Q: What does rev-vdW-DF2//r2SCAN+rVV10 give for the etch step *AlCl2 + *Cl → AlCl3(g) (the Al is an adatom, and takes Cl from the terrace) on Al(111) at a terrace loading of 0.9 Cl/nm² (1.10 nm² cell) (remark: not checked against measurements)?
A: The Ea is 0.07 eV, the reverse activation barrier relative to the adsorbed products is 0.33 eV and the Ea,overall (largest rise from any state to a later one, incl. desorption) is 1.22 eV.

Q: What does transition-state theory on RPBE//r2SCAN+rVV10 give for the reaction H* + H* → H2(g) (recombinative desorption) at the two atoms of one dimer (Si-H and Si-H) on H-passivated Si(001)-(2×1) with a single P atom in the closest equivalent top-layer position that has no bond to the reaction site (no H on P, 2.36 nm² cell) (remark: r2SCAN+rVV10 missed its lab check on barriers)?
A: The lg(k/s⁻¹) at 400 °C is -5.1, the lg(k/s⁻¹) at 600 °C is -0.8, the lg(k/s⁻¹) at 800 °C is 1.9 and the lg(k/s⁻¹) at 1000 °C is 3.7.

Task: estimate the r2SCAN+rVV10 result for one calcium atom on an unsupported, defect-free monolayer of 1H-WS2 (where it lands) (remark: the spin state depends on the k-mesh).
Answer: atomic moment of calcium by Hirshfeld analysis 0.65 μ_B and net spin magnetization 2 μ_B

Q: What does r2SCAN with a full core hole give for an O atom (neighbours Zn at 2.09 Å (which has 3 O), In at 2.10 Å (6 O), In at 2.25 Å (5 O), In at 2.33 Å (6 O); 2.57 Å from the defect) at an O vacancy (charge 0; the missing O was bonded to 1 In, 1 Ga and 2 Zn; nearest metals Zn at 1.5 Å, Ga at 2.0 Å, Zn at 2.3 Å, In at 2.9 Å and Ga at 3.3 Å) in InGaZnO4 (amorphous) (1 eV broadening, energy scale calibrated to ZnO's measured peak) (remark: not checked against measurements; a learned potential made the glass)?
A: The σ_peak (O K-edge absorption, 1st of 3 peaks) is 1.00 Mb, the oxygen K-edge photoabsorption cross section at peak 2 of 3 is 0.94 Mb and the O K-edge XANES peak cross-section (peak 3 of 3) is 0.59 Mb.

Q: What does DD-PBE0 on HSE06 geometries give for interstitial Re in diamond cubic Si [Fd-3m] (charge 0, spin 1/2, about D2 symmetry, nucleus: Si with 4 Si at 2.35 to 2.39 Å and 1 Re at 2.72 Å, 2.72 Å from the atom with the most spin, mean of 2 alike, the lower in isotropic coupling's size of 2 such) (remark: sensitive to the k-mesh)?
A: The atomic spin population (Voronoi partitioning) is 0.008 electrons.

Task: estimate the r2SCAN+rVV10 result for H_{i} in hexagonal CdS.
Answer: dNN(H–S) at q = +1 1.35 Å

Task: estimate the r2SCAN+rVV10//rev-vdW-DF2 result for NO adsorbed on N/Ti-terminated TiN(100) (remark: the same calculation in rev-vdW-DF2 missed its lab check on binding energies).
Answer: ΔG of adsorption at 200 °C and a pressure of 10 Pa, harmonic adsorbate model -0.83 eV, ΔG of adsorption at 300 °C and a pressure of 10 Pa, harmonic adsorbate model -0.57 eV and ΔG of adsorption at 400 °C and a pressure of 10 Pa, harmonic adsorbate model -0.32 eV

Q: What does r2SCAN ΔSCF on r2SCAN+rVV10 geometries give for an N atom (bonded to 2 C and Mo; N-C 1.46 Å, N-Mo 1.96 Å) of intact adsorbed Mo(NMe2)4 on Ru(0001) surface with a 1/4 ML p(2×2) oxygen adlayer in hcp hollow sites (coverage 0.99 per nm²) (remark: not checked against measurements; partly dissociated, with a bond stretched by over 18%)?
A: The core-level N 1s binding-energy shift (relative to N bonded to 2 C and Mo in gaseous Mo(NMe2)4, after adding the adsorbate-free surface's work function) is 0.28 eV, the initial-state part of the N 1s shift (relative to N bonded to 2 C and Mo in gaseous Mo(NMe2)4, after adding the adsorbate-free surface's work function) is 2.74 eV and the final-state (screening) part of the N 1s shift (relative to N bonded to 2 C and Mo in gaseous Mo(NMe2)4, after adding the adsorbate-free surface's work function) is -2.46 eV.

Task: estimate the HSE result for a Ge dangling-bond centre with two Ge and one Si neighbours near the interface of SiO2 and relaxed Si0.25Ge0.75(001) (0.5 Å into the Si0.25Ge0.75 from interface 2) (remark: one site in one model; this method missed its lab check).
Answer: isotropic Ge-73 hyperfine coupling constant of the atom with the largest spin density, charge state 0 -164.6 MHz

Q: What does transition-state theory on optB88-vdW//r2SCAN+rVV10 give for (diisopropylamino)silane adsorbed on a full inhibitor layer of butanethiol (bound by BuSH → C4H9* + S* + ½ H2; 2.7 per nm²), less one molecule per cell, on clean W(110) surface (1.48 nm² cell, gas at 10 Pa) (remark: not checked against measurements; with estimated vibrations)?
A: The log10 of the equilibrium fractional coverage of the molecular (non-dissociated) precursor state at 250 °C, ignoring its reactions is 0.0.

Q: What does transition-state theory on optB88-vdW//r2SCAN+rVV10 give for the reaction HfCl4 → HfCl3* + Cl* on bare amorphous HfO2 (1.19 nm² cell, gas at 10 Pa) (remark: r2SCAN+rVV10 missed its lab check on sticking probabilities; an unconfirmed saddle; one patch of a glass that a learned potential made; other bonds change too; the adsorbed molecule has a nearly broken bond; the product can fall back, so it assumes a further step that takes 1 s; with estimated vibrations)?
A: The log10 of the net turnover frequency in s⁻¹ at 150 °C, neglecting competing reactions is 3.0, the log10 of the net turnover frequency in s⁻¹ at 250 °C, neglecting competing reactions is 2.5, the log10 of the net turnover frequency in s⁻¹ at 350 °C, neglecting competing reactions is 2.1 and the log10 of the net turnover frequency in s⁻¹ at 450 °C, neglecting competing reactions is 1.8.

Q: What does RPBE//rev-vdW-DF2 give for MoO(NH3)Cl4* rearrangement to MoO(HCl)(NH2)Cl3* over Mo/N-terminated β-Mo2N(001) (remark: this method puts whole depositions too far uphill)?
A: The ΔrE for separately adsorbed species is 1.79 eV.

Q: What does HSE06-D3(BJ)//r2SCAN+rVV10 give for the reaction O-Si(SiCl3)Cl2* + NH3 → O-Si(SiCl3)Cl(NH2)* + HCl (co-reactant's ligand exchange; following O-H* + Si2Cl6 → O-Si(SiCl3)Cl2* + HCl; the grafted Si is bonded to one O of the surface; SiCl3 = trichlorosilyl) on low-cristobalite SiO2(101) with 4.9 single silanol groups per square nanometre (1.63 nm² cell) (remark: not checked against measurements)?
A: The adsorption energy before reaction (negative if bound) is -0.91 eV, the reaction energy after desorption of the gaseous product, relative to the separated reactants is 0.18 eV, the reaction energy ΔE, separated reactants → adsorbed products (before desorption) is -0.31 eV and the energy of desorption of the gaseous product is 0.49 eV.

Task: estimate the r2SCAN+rVV10//rev-vdW-DF2 result for the SiHCH3 adsorbate on the Co/Si-terminated CoSi(100) facet (remark: the same calculation in rev-vdW-DF2 missed its lab check; some starts fell apart, so it may be short-lived; the slab's lower magnetic state isn't used).
Answer: ΔE_form with CH4, SiH4 and H2 gases as the energy reference -1.08 eV

Task: estimate the HSE06 on r2SCAN geometries result for an O atom (bonded to 3 In and 1 Zn at 2.02 to 2.31 Å) in amorphous oxide with a metal composition of In:Ga:Zn = 5:1:3 (defect-free, quenched sample 3) (remark: such values missed their lab check; a learned potential made the glass).
Answer: ¹⁷O quadrupole coupling constant (C_Q) 3.47 MHz

Task: estimate the ωB97M-V/SMD//B3LYP-D4 with no outer waters result for [Pt(OH)4]2- (solvent: water) (square planar, singlet).
Answer: WBI(Pt–OH) 0.42